Calculated properties

- AuNiSe₂ in Amm2: SevenNet-0 (machine-learned potential) formation enthalpy -0.03 eV/atom
- Si₃Ge₃N₈ in R3: SevenNet-0 (machine-learned potential) formation enthalpy -0.54 eV/atom
- Ni₃Zn₂Ga in P4/mmm: DFT-PBE formation enthalpy -0.29 eV/atom
- SiGe₂C in P6̄m2: DFT (r2SCAN) formation enthalpy 0.29 eV/atom
- Na₆TaNbO₁₆ in C2: DFT-PBE formation enthalpy -1.38 eV/atom
- ZrNb₃C₂N₂ in Pm: DFT-PBE (remark: doubtful: it includes the strain energy of another functional's geometry) formation enthalpy -0.81 eV/atom
- GaInNAs in P3m1: DFT-PBE formation enthalpy -0.08 eV/atom
- Co₃Cu₃Sb₂ in P4̄m2: DFT (r2SCAN) (remark: doubtful) formation enthalpy 0.21 eV/atom
- Ag3Pd3Sn2 in P-6m2: r2SCAN+rVV10 (remark: doubtful: it includes the strain energy of another functional's geometry) formation enthalpy -0.23 eV/atom
- Sn₂Zn₅S₆Se in R3m: DFT (LDA) formation enthalpy -0.66 eV/atom
- AgSbOSe in P3m1: DFT-PBE (remark: doubtful: it includes the strain energy of another functional's geometry) formation enthalpy -0.14 eV/atom
- HfW₃Si₈ in Cmmm: DFT-PBE (remark: doubtful: it includes the strain energy of another functional's geometry) formation enthalpy -0.32 eV/atom